First-principles data

Compound; Case; Functional; Remark; Result
Ga-Zn-O in the amorphous phase (Ga:Zn at. ratio 2:1); "Ga atom (neighbours O at 1.82, 1.86 and 1.87 Å; nearest metal Ga at 2.80 Å; 1.78 Å from the defect) at an O vacancy holding one H (charge 0; as H on metal; the missing O was bonded to 2 Ga and 1 Zn; nearest metals Ga at 1.6 Å, Ga at 1.8 Å, Zn at 2.1 Å, Ga at 3.2 Å and Ga at 3.3 Å)"; LAK on r2SCAN geometries; "a learned potential made the glass; this form is never the stable one in HSE06"; "s contribution to the local spin moment in the PAW sphere 0.042 electrons; p-projected spin density integrated over the atomic PAW sphere 0.068 electrons; on-site d spin population (PAW sphere) 0.016 electrons"
amorphous mixed oxide of indium, gallium and zinc in the atomic proportions 2:1:2; "O atom (neighbours Zn at 1.95 Å (which has 4 O), Zn at 2.09 Å (4 O), In at 2.15 Å (5 O), Zn at 2.16 Å (4 O); 2.66 Å from the defect) at interstitial H (charge 0; as H on metal; nearest metals Zn at 1.7 Å, Ga at 3.0 Å, Zn at 3.4 Å, In at 3.4 Å and In at 3.5 Å)"; r2SCAN; "a learned potential made the glass; the structure isn't a minimum in HSE06; this form is never the stable one in HSE06"; "s contribution to the local spin moment in the PAW sphere 0.005 electrons; p-projected spin density integrated over the atomic PAW sphere 0.099 electrons"
In-Ga-O in the amorphous phase (In:Ga at. ratio 1:5); "O atom (neighbours Ga at 1.85 Å (which has 4 O), Ga at 1.88 Å (4 O), In at 2.12 Å (6 O); 2.48 Å from the defect) at an O vacancy (charge +1; the missing O was bonded to 1 In and 2 Ga; nearest metals In at 2.0 Å, Ga at 2.0 Å, Ga at 3.1 Å, Ga at 3.1 Å and Ga at 3.5 Å)"; HSE06 on r2SCAN geometries; "a learned potential made the glass; this form is never the stable one in HSE06"; "s contribution to the local spin moment in the PAW sphere 0.005 electrons; p-projected spin density integrated over the atomic PAW sphere 0.040 electrons"
amorphous In-Ga-Zn oxide (In:Ga:Zn = 5:1:6); "Zn atom (neighbours O at 1.89, 2.04, 2.15, 2.19 and 2.47 Å; H at 1.78 Å; nearest metal Zn at 2.50 Å; 1.78 Å from the defect) at interstitial H (charge 0; as H on metal; nearest metals Zn at 1.8 Å, Zn at 1.8 Å, Zn at 1.8 Å, In at 2.9 Å and Zn at 3.3 Å)"; HSE06 on r2SCAN geometries; "a learned potential made the glass; the structure isn't a minimum in HSE06; this form is never the stable one in HSE06"; "s contribution to the local spin moment in the PAW sphere -0.006 electrons; p-projected spin density integrated over the atomic PAW sphere -0.006 electrons; on-site d spin population (PAW sphere) 0.054 electrons"